{"formula": "FeSi-type CoSi", "xc": "PBEsol+DMFT", "largest paramagnetic-state d-shell local moment at long times [Bohr magnetons]": 0.061, "largest instantaneous d-shell moment m_inst [Bohr magnetons]": 1.313}
{"formula": "μ-Ta6Co7", "case": "point defect Zn_Co (6-fold site), 1 in 28", "xc": "optPBE-vdW", "remark": "doubtful: it includes the strain energy of another functional's geometry", "substitutional energy [eV]": 0.18}
{"formula": "Ba2 Bi3 O2 Sr4", "sg": "I4/mmm", "xc": "HSE06 hybrid DFT", "near-Fermi-level density of states (DOS, window half-width ≈ 0.4 eV) [states/eV per atom]": 0.485}
{"formula": "Y4N2Br3Cl3", "sg": "Cm", "xc": "r2SCAN meta-GGA", "E_f [eV/atom]": -2.35}